formula & system & theory & remark & core-level O 1s binding energy (from the vacuum level of the adsorbate-free surface, calibrated to one measured line) [eV] & core-level O 1s binding-energy shift (relative to the substrate's own line) [eV] & initial-state part of the O 1s shift (relative to the substrate's own line) [eV] & final-state (screening) part of the O 1s shift (relative to the substrate's own line) [eV] \\
\hline
non-crystalline SiO$_{2}$ carrying 4.1 OH per nm² of surface & surface O atom (bonded to Si, and to C of the adsorbate; accepting an H bond from O; 0.9 Å below the adsorbate-free surface's top heavy atom) beside reacted HCHO (inserted into a surface Si-O bond), adsorption density 0.69 nm⁻² & r²SCAN ΔSCF on r²SCAN+rVV10 geometries & its lab check passed, but had no case like this; one small patch, and a learned potential made the glass; the surface is metastable, as it has a lower form; other products may be lower & 538.80 & 0.59 & 0.58 & 0.01 \\